DFT results

crystal, space group, theory, formation energy [eV per atom]
Hg2OS, P1, r²SCAN+rVV10, -0.55
RuPoBr6, "P2/c, monoclinic", r²SCAN+rVV10, -0.35